At the r2SCAN+rVV10 level, tetragonal Ag₂InSnTe₄ (space group I4̄2m, no. 121) shows an unscreened plasma frequency of 2.04 eV, an RMS Fermi velocity of 3.89 ×10⁵ m/s, a ρ·λ of 49.2 ×10⁻¹⁶ Ω m², a lowest Drude plasma frequency of 1.10 eV, a maximum Drude plasma frequency of 2.38 eV and a best-axis ρλ of 38.1 ×10⁻¹⁶ Ω m². According to r2SCAN+U, orthorhombic UNp₂F₁₁ (space group Ibam, no. 72) has an unscreened plasma frequency of 0.34 eV, an RMS Fermi velocity of 0.52 ×10⁵ m/s, a ρ·λ of 239 ×10⁻¹⁶ Ω m², a lowest Drude plasma frequency of 0.04 eV, a maximum Drude plasma frequency of 0.51 eV and a best-axis ρλ of 116 ×10⁻¹⁶ Ω m².